Simulation summary

PBEsol run on zirconium monophosphide in Fm-3m, #225 (remark: not checked against measurements) finished: product of bulk resistivity and electron mean free path, ρ₀λ, for constant mean free path = 9.44 ×10⁻¹⁶ Ω m²
HSE06 run on BaMg2Sn2 in P4/nmm, #129, r2SCAN structure finished: ρλ along the a axis at constant λ = 34.4 ×10⁻¹⁶ Ω m², resistivity–mean free path product for transport along c, constant-λ approximation = 681 ×10⁻¹⁶ Ω m², resistivity times electron mean free path (same λ for all states, from the directional mean of the conductivity) = 50.3 ×10⁻¹⁶ Ω m²
LAK run on LuRuGe in Pnma, r2SCAN structure, axes b < a < c finished: ρλ along the a axis at constant λ = 27.4 ×10⁻¹⁶ Ω m², (ρ₀λ)_b, constant mean free path = 10.3 ×10⁻¹⁶ Ω m², resistivity–mean free path product for transport along c, constant-λ approximation = 14.5 ×10⁻¹⁶ Ω m², resistivity times electron mean free path (same λ for all states, from the directional mean of the conductivity) = 14.8 ×10⁻¹⁶ Ω m²
r²SCAN + SOC run on trigonal iridium ditelluride, r2SCAN structure (remark: without dispersion, so weakly bound layers or chains may lie too far apart) finished: ρλ along the a axis at constant λ = 13.7 ×10⁻¹⁶ Ω m², resistivity–mean free path product for transport along c, constant-λ approximation = 26.5 ×10⁻¹⁶ Ω m², resistivity times electron mean free path (same λ for all states, from the directional mean of the conductivity) = 16.4 ×10⁻¹⁶ Ω m²
PBEsol run on LaNiSn in Pnma, #62, r2SCAN structure, axes b < c < a finished: ρλ along the a axis at constant λ = 18.2 ×10⁻¹⁶ Ω m², (ρ₀λ)_b, constant mean free path = 20.8 ×10⁻¹⁶ Ω m², resistivity–mean free path product for transport along c, constant-λ approximation = 28.7 ×10⁻¹⁶ Ω m², resistivity times electron mean free path (same λ for all states, from the directional mean of the conductivity) = 21.8 ×10⁻¹⁶ Ω m²
r²SCAN + SOC run on ZrIr in Cmcm, #63, r2SCAN structure, axes a < c < b finished: ρλ along the a axis at constant λ = 9.89 ×10⁻¹⁶ Ω m², (ρ₀λ)_b, constant mean free path = 54.0 ×10⁻¹⁶ Ω m², resistivity–mean free path product for transport along c, constant-λ approximation = 22.1 ×10⁻¹⁶ Ω m², resistivity times electron mean free path (same λ for all states, from the directional mean of the conductivity) = 18.2 ×10⁻¹⁶ Ω m²
LAK run on HfRuP in P-62m (remark: not checked against measurements; the lattice has imaginary phonons at 295 K in one or more functionals) finished: ρλ along the a axis at constant λ = 32.6 ×10⁻¹⁶ Ω m², resistivity–mean free path product for transport along c, constant-λ approximation = 8.07 ×10⁻¹⁶ Ω m², orientation-averaged ρ₀λ figure of merit in the constant-mean-free-path approximation = 16.2 ×10⁻¹⁶ Ω m²
r²SCAN + SOC run on PdGa in P213, #198, r2SCAN structure finished: product of bulk resistivity and electron mean free path, ρ₀λ, for constant mean free path = 16.3 ×10⁻¹⁶ Ω m²
LAK run on YNi2P2 in I4/mmm, r2SCAN structure finished: ρλ along the a axis at constant λ = 17.6 ×10⁻¹⁶ Ω m², resistivity–mean free path product for transport along c, constant-λ approximation = 13.0 ×10⁻¹⁶ Ω m², resistivity times electron mean free path (same λ for all states, from the directional mean of the conductivity) = 15.7 ×10⁻¹⁶ Ω m²
HSE06 run on HP-LaPdSn, r2SCAN structure finished: ρλ along the a axis at constant λ = 72.0 ×10⁻¹⁶ Ω m², resistivity–mean free path product for transport along c, constant-λ approximation = 25.5 ×10⁻¹⁶ Ω m², resistivity times electron mean free path (same λ for all states, from the directional mean of the conductivity) = 44.8 ×10⁻¹⁶ Ω m²
LAK run on MgAl2 in I41/amd (remark: not checked against measurements) finished: ρλ along the a axis at constant λ = 7.38 ×10⁻¹⁶ Ω m², resistivity–mean free path product for transport along c, constant-λ approximation = 8.63 ×10⁻¹⁶ Ω m², orientation-averaged ρ₀λ figure of merit in the constant-mean-free-path approximation = 7.75 ×10⁻¹⁶ Ω m²
r²SCAN + SOC run on Heusler YPd2Sn, r2SCAN structure (remark: the lattice has imaginary phonons at 295 K in one or more functionals) finished: product of bulk resistivity and electron mean free path, ρ₀λ, for constant mean free path = 14.4 ×10⁻¹⁶ Ω m²
TASK run on L12 TiRh3 (remark: not checked against measurements) finished: product of bulk resistivity and electron mean free path, ρ₀λ, for constant mean free path = 6.93 ×10⁻¹⁶ Ω m²
HSE06 run on Nb5Se4 in I4/m, #87, r2SCAN structure finished: ρλ along the a axis at constant λ = 31.4 ×10⁻¹⁶ Ω m², resistivity–mean free path product for transport along c, constant-λ approximation = 15.1 ×10⁻¹⁶ Ω m², resistivity times electron mean free path (same λ for all states, from the directional mean of the conductivity) = 23.1 ×10⁻¹⁶ Ω m²
r²SCAN + SOC run on CsCl-type CaPd in Pm-3m, r2SCAN structure finished: product of bulk resistivity and electron mean free path, ρ₀λ, for constant mean free path = 17.1 ×10⁻¹⁶ Ω m²
HSE06 run on LuAgPb in P-62m, r2SCAN structure finished: ρλ along the a axis at constant λ = 135 ×10⁻¹⁶ Ω m², resistivity–mean free path product for transport along c, constant-λ approximation = 59.3 ×10⁻¹⁶ Ω m², resistivity times electron mean free path (same λ for all states, from the directional mean of the conductivity) = 94.7 ×10⁻¹⁶ Ω m²
r²SCAN + SOC run on YAu3 in Pmmn, r2SCAN structure, axes a < c < b finished: ρλ along the a axis at constant λ = 16.4 ×10⁻¹⁶ Ω m², (ρ₀λ)_b, constant mean free path = 14.8 ×10⁻¹⁶ Ω m², resistivity–mean free path product for transport along c, constant-λ approximation = 21.2 ×10⁻¹⁶ Ω m², resistivity times electron mean free path (same λ for all states, from the directional mean of the conductivity) = 17.1 ×10⁻¹⁶ Ω m²
r2SCAN run on alpha-BaAl2Ge2, r2SCAN structure, axes b < a < c (remark: its Fermi surface is small, so slight doping could change this greatly) finished: ρλ along the a axis at constant λ = 325 ×10⁻¹⁶ Ω m², (ρ₀λ)_b, constant mean free path = 157 ×10⁻¹⁶ Ω m², resistivity–mean free path product for transport along c, constant-λ approximation = 643 ×10⁻¹⁶ Ω m², resistivity times electron mean free path (same λ for all states, from the directional mean of the conductivity) = 272 ×10⁻¹⁶ Ω m²
r2SCAN run on Ca5Pd2 in C2/c, #15, r2SCAN structure, axes b < c < a finished: resistivity times electron mean free path (same λ for all states, from the directional mean of the conductivity) = 26.6 ×10⁻¹⁶ Ω m²
PBEsol run on LaRhIn5 in P4/mmm, #123, r2SCAN structure finished: ρλ along the a axis at constant λ = 15.7 ×10⁻¹⁶ Ω m², resistivity–mean free path product for transport along c, constant-λ approximation = 22.1 ×10⁻¹⁶ Ω m², resistivity times electron mean free path (same λ for all states, from the directional mean of the conductivity) = 17.4 ×10⁻¹⁶ Ω m²
r²SCAN + SOC run on K4Au7Ge2 in R-3m, #166, r2SCAN structure finished: ρλ along the a axis at constant λ = 58.6 ×10⁻¹⁶ Ω m², resistivity–mean free path product for transport along c, constant-λ approximation = 30.6 ×10⁻¹⁶ Ω m², resistivity times electron mean free path (same λ for all states, from the directional mean of the conductivity) = 44.9 ×10⁻¹⁶ Ω m²
LAK run on rock salt mercury(II) telluride in Fm-3m, #225, r2SCAN structure (remark: without dispersion, so weakly bound layers or chains may lie too far apart; the lattice has imaginary phonons at 295 K in one or more functionals) finished: product of bulk resistivity and electron mean free path, ρ₀λ, for constant mean free path = 11.8 ×10⁻¹⁶ Ω m²
PBEsol run on NbSn2 in Fddd, r2SCAN structure, axes a < b < c finished: ρλ along the a axis at constant λ = 22.0 ×10⁻¹⁶ Ω m², (ρ₀λ)_b, constant mean free path = 17.2 ×10⁻¹⁶ Ω m², resistivity–mean free path product for transport along c, constant-λ approximation = 25.3 ×10⁻¹⁶ Ω m², resistivity times electron mean free path (same λ for all states, from the directional mean of the conductivity) = 20.9 ×10⁻¹⁶ Ω m²
PBEsol run on PtCu3 in Pm-3m, r2SCAN structure finished: product of bulk resistivity and electron mean free path, ρ₀λ, for constant mean free path = 8.74 ×10⁻¹⁶ Ω m²
r2SCAN run on CaAu4Cd2 in I4/mmm, r2SCAN structure finished: ρλ along the a axis at constant λ = 15.3 ×10⁻¹⁶ Ω m², resistivity–mean free path product for transport along c, constant-λ approximation = 17.2 ×10⁻¹⁶ Ω m², resistivity times electron mean free path (same λ for all states, from the directional mean of the conductivity) = 15.9 ×10⁻¹⁶ Ω m²
PBEsol run on SnNbS2 in P63/mmc, #194, r2SCAN structure finished: ρλ along the a axis at constant λ = 19.2 ×10⁻¹⁶ Ω m², resistivity–mean free path product for transport along c, constant-λ approximation = 70.4 ×10⁻¹⁶ Ω m², resistivity times electron mean free path (same λ for all states, from the directional mean of the conductivity) = 25.4 ×10⁻¹⁶ Ω m²
r²SCAN + SOC run on LaNiAsO in P4/nmm, #129, r2SCAN structure finished: ρλ along the a axis at constant λ = 11.6 ×10⁻¹⁶ Ω m², resistivity–mean free path product for transport along c, constant-λ approximation = 1920 ×10⁻¹⁶ Ω m², resistivity times electron mean free path (same λ for all states, from the directional mean of the conductivity) = 17.4 ×10⁻¹⁶ Ω m²
HSE06 run on NiSbS in P213, r2SCAN structure finished: product of bulk resistivity and electron mean free path, ρ₀λ, for constant mean free path = 32.6 ×10⁻¹⁶ Ω m²
r2SCAN run on ScPt2Sn in Fm-3m, r2SCAN structure (remark: the lattice has imaginary phonons at 295 K in one or more functionals) finished: product of bulk resistivity and electron mean free path, ρ₀λ, for constant mean free path = 10.2 ×10⁻¹⁶ Ω m²
PBEsol run on rock salt lutetium monobismuthide in Fm-3m, #225, r2SCAN structure (remark: without dispersion, so weakly bound layers or chains may lie too far apart) finished: product of bulk resistivity and electron mean free path, ρ₀λ, for constant mean free path = 52.0 ×10⁻¹⁶ Ω m²
PBEsol run on YNiGa2 in Cmcm, #63, r2SCAN structure, axes a < c < b finished: ρλ along the a axis at constant λ = 11.8 ×10⁻¹⁶ Ω m², (ρ₀λ)_b, constant mean free path = 21.1 ×10⁻¹⁶ Ω m², resistivity–mean free path product for transport along c, constant-λ approximation = 25.5 ×10⁻¹⁶ Ω m², resistivity times electron mean free path (same λ for all states, from the directional mean of the conductivity) = 17.5 ×10⁻¹⁶ Ω m²
PBEsol run on LaPdPb in P-62m, #189, r2SCAN structure finished: ρλ along the a axis at constant λ = 55.7 ×10⁻¹⁶ Ω m², resistivity–mean free path product for transport along c, constant-λ approximation = 24.4 ×10⁻¹⁶ Ω m², resistivity times electron mean free path (same λ for all states, from the directional mean of the conductivity) = 39.0 ×10⁻¹⁶ Ω m²